Computed values

Formula	Space group	Case	Functional	Remark	Isotropic ¹⁷O hyperfine coupling a [MHz]	Axial ¹⁷O hyperfine coupling b (A∥ = a + 2b) [MHz]	Quadrupole coupling eQVzz/h of ¹⁷O [MHz]	Net spin on the atom (in its Voronoi cell) [electrons]
theta-Al$_2$O$_3$	C2/m	Mg substituting for Al, charge +1, spin 1, on the Al site with 6 O at a mean 1.93 Å, about Cs symmetry, nucleus: O with 3 Al at 1.76 to 1.90 Å, 2.95 Å from the atom with the most spin, mean of 2 alike	PBEsol on HSE06 geometries	-	-2.52	-4.86	1.77	0.061
ferroelectric orthorhombic HfO$_2$	-	La substituting for Hf, charge +2, spin 3/2, about C1 symmetry, nucleus: O with 3 Hf at 2.14 to 2.27 Å and 1 O at 2.29 Å, with the most spin	PBEsol on HSE06 geometries	a lower, rearranged state exists; the ground state is unsure; the defect's images may have set the spin's place; the electron may be partly the host's own	-11.0	-23.5	-6.09	0.481
monoclinic ZrO2	P21/c	Mg on Zr's site next to a vacancy of O, charge -1, spin 1/2, on the O site with 3 Zr at a mean 2.09 Å, about C1 symmetry, nucleus: O with 3 Zr at 2.09 to 2.24 Å and 1 Mg at 2.36 Å, 4.46 Å from the atom with the most spin	DD-PBE0 on HSE06 geometries	-	-8.79	-3.90	1.32	0.047